Computed values

| formula | symmetry | case | functional | remark | surface energy [J m-2] |
|---|---|---|---|---|---|
| MgSiP₂ | R-3m | (10-10) surface plane, 7.1 Å film | PBE | - | 0.78 |
| ordered W₀.₅Mo₀.₅Si₂ | P4/mmm | (1 1 0) surface plane, 4.5 Å film | SevenNet-l3i5 (machine-learned potential) | - | 1.39 |
| PtIrGeSi | P2₁/m | (0 1 0) surface plane, 3.6 Å film | LDA | doubtful: it includes the strain energy of another functional's geometry | 1.67 |
| MoSBr | F-43m | (0 0 1) surface plane, 10.1 Å film | PBE | - | 0.25 |
| PtSi₂C₂Sn | Imm2 | (0 1 0) surface plane, 4.8 Å film | PBE | - | 1.59 |
| AlIn₂NSb₂ | P3m1 | (11-20) surface plane, 8.3 Å film | optB88-vdW | doubtful: it includes the strain energy of another functional's geometry | 0.27 |
| hexagonal close-packed Ru | - | (0001) surface plane, 10.7 Å film | PET-OMat-S (machine-learned potential) | - | 2.45 |
| AlBNSb | R3m | (11-20) surface plane, 10.2 Å film | PBEsol | - | 0.48 |
| NiPtTi₂Si₂ | P2₁/m | (0 1 0) surface plane, 7.4 Å film | MACE-MPA-0 (machine-learned potential) | - | 2.29 |
| GeSb₂Se₂Te₂ | R-3m | (10-11) surface plane, 11.0 Å film | r²SCAN+SOC | doubtful: it includes the strain energy of another functional's geometry | 0.10 |
| B2 CsCl | - | (1 1 0) surface plane, 14.1 Å film | r2SCAN | - | 0.19 |
| L1₀-ordered AgAu | - | (1 1 0) surface plane, 10.3 Å film | PW91 | - | 1.10 |